Calculations on Ca4MnBN6 [I-42m] with r2SCAN yield a ρ of 2.64 g cm⁻³ and an E_coh of 4.50 eV atom⁻¹.
Calculations on NaScSi2O6 pyroxene with r2SCAN yield a ρ of 3.21 g cm⁻³, an energy relative to the most stable decomposition products of -41 meV/atom and an E_coh of 6.31 eV atom⁻¹.
With r2SCAN, we obtain for YIrAs [Pnma] a ρ of 10.51 g cm⁻³, an energy relative to the most stable decomposition products of 110 meV/atom, an E_coh of 5.81 eV atom⁻¹ and a density of states at the Fermi level of 0.43 per eV per atom.
Calculations on BaSi2O2N2 [Cmc2_1] with r2SCAN+rVV10 yield a ρ of 4.59 g cm⁻³ and an E_coh of 6.23 eV atom⁻¹.
With rev-vdW-DF2, we obtain for AgAuBr2Cl2 [C2/c] a ρ of 5.68 g cm⁻³ and an energy relative to the most stable decomposition products of -2 meV/atom.
With PBE, we obtain for HfTi3Mo2 [Imm2] a ρ of 8.04 g cm⁻³, an E_coh of 5.82 eV atom⁻¹ and a density of states at the Fermi level of 1.59 per eV per atom.
With r2SCAN+rVV10, we obtain for (H3O)MgAlF6 [Ima2] a ρ of 2.49 g cm⁻³, an energy relative to the most stable decomposition products of 10 meV/atom and an E_coh of 4.56 eV atom⁻¹.
Calculations on RbAlTiO4 [P6_3] with r2SCAN yield a ρ of 3.11 g cm⁻³ and an E_coh of 5.97 eV atom⁻¹.
With PBE+D3, we obtain for Si(NH3)H3I [Pmn2_1] a ρ of 2.39 g cm⁻³.
With r2SCAN+rVV10, we obtain for NaCdAuO2 [I4mm] a ρ of 8.62 g cm⁻³ and an E_coh of 3.41 eV atom⁻¹.
Measurements on Mg2Ga (P-62c) find a density of 3.25 g/cm³ (single crystal, X-ray density). Calculations on Mg2Ga [P-62c] with r2SCAN yield a ρ of 3.33 g cm⁻³, an energy relative to the most stable decomposition products of -4 meV/atom, an E_coh of 2.24 eV atom⁻¹ and a density of states at the Fermi level of 0.31 per eV per atom.
With r2SCAN, we obtain for LaNiAs [P-6m2] a ρ of 7.33 g cm⁻³, an energy relative to the most stable decomposition products of 62 meV/atom, an E_coh of 4.98 eV atom⁻¹ and a density of states at the Fermi level of 0.44 per eV per atom.
With r2SCAN, we obtain for ThScSi [P4/nmm] a ρ of 7.04 g cm⁻³, an energy relative to the most stable decomposition products of 32 meV/atom, an E_coh of 5.51 eV atom⁻¹ and a density of states at the Fermi level of 0.95 per eV per atom.
Calculations on KMo2Br7 [Cmcm] with r2SCAN+rVV10 yield a ρ of 4.53 g cm⁻³, an energy relative to the most stable decomposition products of 25 meV/atom and an E_coh of 3.33 eV atom⁻¹.
With r2SCAN, we obtain for NaAg3Bi2O6 [P6_322] a ρ of 7.16 g cm⁻³ and an E_coh of 3.48 eV atom⁻¹.
With r2SCAN, we obtain for Pa3Au [Cccm] (no spin) a ρ of 15.64 g cm⁻³, an E_coh of 5.61 eV atom⁻¹ and a density of states at the Fermi level of 2.128 per eV per atom.
Calculations on Y12Ni5Ga2 [Imm2] with r2SCAN yield a ρ of 5.38 g cm⁻³, an energy relative to the most stable decomposition products of 33 meV/atom, an E_coh of 4.47 eV atom⁻¹ and a density of states at the Fermi level of 0.65 per eV per atom.
Calculations on Cs4MoO4(O2) [C2] with r2SCAN yield a ρ of 4.09 g cm⁻³, an energy relative to the most stable decomposition products of 64 meV/atom and an E_coh of 4.12 eV atom⁻¹.
Calculations on Mn2O3(OH) [P2_1] with r2SCAN+U yield a ρ of 4.75 g cm⁻³, an energy relative to the most stable decomposition products of 44 meV/atom and a density of states at the Fermi level of 0.14 per eV per atom.
Experiment gives BiOBr (P4/nmm) a density of 8.082 g/cm³ (tetragonal, E0_1 type). Calculations on tetragonal BiOBr [P4/nmm] with vdW-DF3-opt2 yield a ρ of 8.02 g cm⁻³ and an energy relative to the most stable decomposition products of -94 meV/atom.
With r2SCAN, we obtain for CaNi3In2 [P6/mmm] a ρ of 7.10 g cm⁻³, an energy relative to the most stable decomposition products of 59 meV/atom, an E_coh of 3.71 eV atom⁻¹ and a density of states at the Fermi level of 0.45 per eV per atom.
With r2SCAN, we obtain for TaOsIrSi [C2/m] a ρ of 16.72 g cm⁻³, an energy relative to the most stable decomposition products of 84 meV/atom, an E_coh of 7.54 eV atom⁻¹ and a density of states at the Fermi level of 0.36 per eV per atom.
In the lab, CuScSe2 (trigonal, P-3) shows a density of 5.39 g/cm³ (X-ray). Calculations on CuScSe2 [P3m1] with r2SCAN+D4 yield a ρ of 5.35 g cm⁻³ and an energy relative to the most stable decomposition products of 13 meV/atom.
With r2SCAN+rVV10, we obtain for LaZrPN4 [P2_1/m] a ρ of 5.80 g cm⁻³, an energy relative to the most stable decomposition products of 46 meV/atom and an E_coh of 6.23 eV atom⁻¹.
When InOF (Fddd) is measured, the density is 6.6 g/cm³. Calculations on InOF [P4_2/m] with r2SCAN yield a ρ of 6.19 g cm⁻³, an energy relative to the most stable decomposition products of 59 meV/atom and an E_coh of 4.28 eV atom⁻¹.
With r2SCAN, we obtain for Ti4H5 [P-42m] a ρ of 4.03 g cm⁻³, an energy relative to the most stable decomposition products of 10 meV/atom, an E_coh of 3.83 eV atom⁻¹ and a density of states at the Fermi level of 0.51 per eV per atom.
Calculations on Mn2CoH7 [C2] with r2SCAN yield a ρ of 3.71 g cm⁻³, an energy relative to the most stable decomposition products of 33 meV/atom and an E_coh of 2.80 eV atom⁻¹.
Experiment gives SnS (Pnma) a density of 5.08 g/cm³ (288 to 298 K). Calculations on TlI-type SnS with optB86b-vdW yield a ρ of 5.23 g cm⁻³ and an energy relative to the most stable decomposition products of 11 meV/atom.
With r2SCAN+rVV10, we obtain for Tl2PbTe2 [R-3m] a ρ of 8.40 g cm⁻³, an energy relative to the most stable decomposition products of 25 meV/atom and an E_coh of 2.95 eV atom⁻¹.
Calculations on Heusler Cu2MnSn with r2SCAN+rVV10 yield a ρ of 8.50 g cm⁻³, an energy relative to the most stable decomposition products of 59 meV/atom, an E_coh of 3.81 eV atom⁻¹ and a density of states at the Fermi level of 0.26 per eV per atom.
Calculations on Ti2Re [I4/mmm] with r2SCAN yield a ρ of 9.73 g cm⁻³ and an E_coh of 5.96 eV atom⁻¹.
With r2SCAN+rVV10, we obtain for Ba4As2O [I4mm] a ρ of 5.22 g cm⁻³, an energy relative to the most stable decomposition products of -30 meV/atom and an E_coh of 4.36 eV atom⁻¹.